First-principles data

At the DFT-PBEsol level, Si3As3N (P63/m, No. 176) (remark: doubtful: the gap is so narrow that the bands may be inverted) shows a mean electron effective mass of 0.29 m_e. At the DFT-PBE level, In4AlGaP4As2 (C222, No. 21) shows a mean electron effective mass of 0.05 m_e. According to PBE+D4, KNa2SbS4 (I-42m) has a mean electron effective mass of 0.89 m_e. According to DFT-PBE, Mg6Se2STe3 (P-62m, No. 189) has a mean electron effective mass of 0.32 m_e. At the PBE+D3 level, a sheet of InGaSSe (P3m1) (2 layers) shows a mean electron effective mass of 0.17 m_e. At the DFT-PBE level, CsLiAu2S2 (C2/m, No. 12) shows a mean electron effective mass of 0.39 m_e. At the DFT-PBEsol level, Ca12N4AsP3 (Pm, No. 6) shows a mean electron effective mass of 0.43 m_e. At the mBJ level, Ge2Bi2S5 (Cm, No. 8) shows a mean electron effective mass of 0.32 m_e.